According to harmonic transition-state theory on optB88-vdW//rev-vdW-DF2, the reaction AlH3(N(CH3)3)* → AlH3* + N(CH3)3* on Ir(111) precovered with 11.6 Al per nm² (1.03 nm² cell) (remark: the same calculation in rev-vdW-DF2 missed its lab check on clean surfaces' barriers; the barrier may be too high, as the path starts above the reactants' lowest state; the saddle has no imaginary mode on a rigid slab; the search may have missed a lower arrangement of the layer; may be too fast, as any rise to the separated fragments isn't counted) has a log10 of the reactive sticking coefficient at 300 °C of 0.0. According to DFT (r2SCAN), an O atom (bonded to 2 In and 1 Zn; 3.13 Å from the defect) at an O vacancy holding one H (charge -1; as H on metal; the missing O was bonded to 2 In and 1 Zn; nearest metals In at 1.6 Å, In at 1.8 Å, Zn at 2.2 Å, Zn at 2.6 Å and In at 3.4 Å) in underdense amorphous InGaZnO4 of density 5.24 g/cm³ (remark: such values missed their lab check; a learned potential made the glass; metals trap two of the electrons, and in HSE06 such forms are almost never as stable as charge +1) has a ¹⁷O quadrupolar coupling constant C_Q of 5.58 MHz and an asymmetry ηQ of the quadrupole coupling tensor of 0.69. According to hybrid DFT (HSE06), Re on Zr's site in monoclinic ZrO2 in P21/c (in its lowest form at each charge) (remark: the supercell may bias an open shell's anisotropy; not checked against measurements) has a minimum eigenvalue of the elastic dipole tensor P(q = +2), electron chemical potential at the VBM (positive for a defect that expands the host) of -12.9 eV, an intermediate principal double-force moment of the defect (elastic dipole, positive = expansive), charge +2, Fermi level at the top of the valence band of -6.1 eV and a highest principal component of the elastic dipole tensor, P_max (charge state +2, Fermi level at the valence band maximum, positive for expansion of the host) of -1.3 eV. At the rev-vdW-DF2 level, an adlayer of dmbd on Ru(10-11) (0.93 nm² cell, dmbd: 2,3-dimethylbutadiene) shows a φ (coverage 1.1 nm⁻²) of 4.22 eV, a mean Bader charge per adsorbate at 1.1 per nm² of -0.43 e, a φ (coverage 2.2 nm⁻²) of 3.67 eV, a mean Bader charge per adsorbate at 2.2 per nm² of -0.51 e, a φ (coverage 3.2 nm⁻²) of 3.42 eV and a mean Bader charge per adsorbate at 3.2 per nm² of -0.60 e.